{"formula": "Na3FeSc2Ir2O9", "sg": "P-6m2", "xc": "r²SCAN", "heat of formation [eV atom⁻¹]": -2.1}
{"formula": "Bi2FeO5", "sg": "Pnnm", "xc": "r²SCAN+U+rVV10", "heat of formation [eV atom⁻¹]": -1.4}
{"formula": "SrNbWO6", "sg": "Pmn21", "xc": "r²SCAN", "heat of formation [eV atom⁻¹]": -2.8}
{"formula": "MnAl2Sn", "sg": "P4/nmm", "xc": "r²SCAN", "heat of formation [eV atom⁻¹]": -0.1}
{"formula": "CoGeS4", "sg": "P2/m", "xc": "r²SCAN+rVV10", "heat of formation [eV atom⁻¹]": -0.3}
{"formula": "CuScO(AsO4)", "sg": "Pnma", "xc": "r²SCAN+U", "heat of formation [eV atom⁻¹]": -2.1}
{"formula": "Bi2IrTe5", "sg": "P-3", "xc": "r²SCAN+rVV10", "heat of formation [eV atom⁻¹]": -0.2}
{"formula": "monoclinic ScOF", "sg": "P21/c", "xc": "r²SCAN", "heat of formation [eV atom⁻¹]": -4.1}
{"formula": "TlYNbO2", "sg": "P3", "xc": "r²SCAN", "heat of formation [eV atom⁻¹]": -2.2}
{"formula": "Mg2SbSe3Br", "sg": "P-3m1", "xc": "r²SCAN+rVV10", "heat of formation [eV atom⁻¹]": -0.9}
{"formula": "Li10Ni7Co3O20", "sg": "C2/m", "xc": "r²SCAN+U", "heat of formation [eV atom⁻¹]": -1.6}
{"formula": "spinel Y2MgTe4", "xc": "r²SCAN", "heat of formation [eV atom⁻¹]": -1.5}